compound & symmetry & system & functional & remark & result \\
\hline
SrRuGa3 & I4mm & - & DFT-r2SCAN & - & 300 K lattice-scattering resistivity in the basal plane 33.59 μΩ·cm; phonon resistivity ρ$_{ph}$ parallel to c at room temperature 56.58 μΩ·cm; dimensionless electron–phonon coupling λ$_{el}$-ph 0.628; mean free path l$_e$ of conduction electrons at room temperature 4.507 nm \\
rhombohedral barium hexafluorosilicate & R$\bar{3}$m, no. 166 & +3% uniaxial deformation along [0001] & HISS & - & min. optical phonon freq. at Γ (imag. as negative) 30.64 cm^-1 \\
cubic Ba$_2$CrTaO$_6$ & Fm$\bar{3}$m, no. 225 & - & Hartree-Fock & not the ground state & magnetic moment 0.30 Bohr magnetons per atom \\
ZnMoN2 & P63/mmc & +0.5% biaxial strain in the (0001) plane & HSE12 & - & calculated electronic band gap 1.22 eV \\
CuSn2GaO4 & C2/m & +1% uniaxial strain along [001] & DFT-HSE06 & - & calculated electronic band gap 1.97 eV \\
orthorhombic bismuth diselenide & Ibam, no. 72 & - & DFT-r2SCAN & - & crystallographic density D$_x$ 7.208 g/cm³; mean nearest-neighbor separation 2.947 Å; lattice constant a 5.828 Å; unit cell dimension b 7.611 Å; lattice parameter c 15.24 Å; Se-site bond distance averaged over the first neighbor shell 2.933 Å \\
Y2TiRh3 & P4/mmm & - & DFT-HSE06 & - & density of electronic states g(E) within roughly 0.2 eV on either side of the Fermi level 0.494 states/eV per atom \\
orthorhombic TiCoNiAl & Pmmm, no. 47 & - & DFT-r2SCAN & - & density of electronic states g(E) within roughly 0.2 eV on either side of the Fermi level 0.770 states/eV per atom; average band velocity magnitude at E$_F$ 3.341 10⁵ m/s \\
tetragonal TiGeO$_4$ & I$\bar{4}$m2, no. 119 & -3.6% isotropic strain within the (110) plane & DFT-r2SCAN & - & calculated E$_g$ (direct) 2.943 eV \\
tetragonal Fe$_3$Si$_4$ & I4/mmm, no. 139 & - & PET-OMat-S (machine-learned potential) & - & modulus of rigidity (Hill average) 60.89 GPa; polycrystalline Young's modulus (Hill) 164.4 GPa; second-order elastic constant C$_{11}$ 227.0 GPa; second-order elastic constant C$_{12}$ 193.1 GPa; second-order elastic constant C$_{13}$ 112.1 GPa; second-order elastic constant C$_{33}$ 354.6 GPa \\
orthorhombic CdZn$_3$O$_4$ & Pmm2, no. 25 & - & DFT-PBEsol & - & E$_f$ -1.33 eV atom⁻¹ \\
monoclinic BiSb$_3$S$_4$Te$_2$ & Cm, no. 8 & - & PBEsol+D3 & doubtful: it includes the strain energy of another functional's geometry & E$_f$ -0.27 eV atom⁻¹ \\